DFT results

| Formula | Symmetry | Case | Functional | Result | experiment |
|---|---|---|---|---|---|
| BaLaF5 | Cm | - | r2SCAN | magnetization M 0.0 μB/atom | - |
| SrGe2S5 | Fd-3m | - | r2SCAN+rVV10 | formation energy from the elements -0.9 eV/atom | - |
| lithium zirconium nitride (Li2ZrN2) | P-3m1 | - | r2SCAN | mode-averaged longitudinal polar-optical phonon energy 73 meV; high-frequency dielectric constant ε_∞ used in the polaron model 6.81; static relative permittivity ε_s entering the polaron model 36.1 | - |
| CaTe3 | P4/mmm | wavelength: 633, thickness: 10 | PBEsol | C* value in CIELAB colour space 34; α_sol (flat surface) 19 %; visible light transmittance of a film 10 nm thick 73 %; width of the energy window where the principal components of Re ε differ in sign 0.00 eV; polarization contrast in reflectance at 633 nm 8 points | - |
| tungsten dioxydifluoride (WO2F2) | Cmcm | - | r2SCAN+rVV10 | magnetization M 0.0 μB/atom | - |
| TlLaCd3Se5 | P3m1 | - | r2SCAN+rVV10 | formation energy from the elements -1.1 eV/atom | - |
| SnCaP2Se6 | R3 | - | HSE06 | calculated E_g^dir 2.39 eV | - |
| Ta2Li8O5F4 | P2/m | - | r2SCAN+rVV10 with independent particles and HSE06's gap, where absorption reaches 1 per μm | photon energy at which the absorption coefficient reaches 1 μm⁻¹ 2.92 eV | - |
| CuPt-ordered InGaAs2 | R3m | - | HSE06 | calculated band gap 0.4 eV | Ga0.5In0.5As (alloy, F-43m): band gap 0.81 eV |
| Tl4SiS4 | Cc | - | mBJ | calculated offset of the smallest direct gap above E_g from the modified Becke–Johnson (mBJ) potential 0.17 eV | - |
| potassium sodium magnesium hydride KNa2Mg2H7 | I4/mmm | - | rev-vdW-DF2 | average volume per atom 13 Å3/atom | - |
| cesium barium niobium oxide CsBa2Nb3O10 | P4/mmm | - | r2SCAN | static dielectric constant ε_0 132 | - |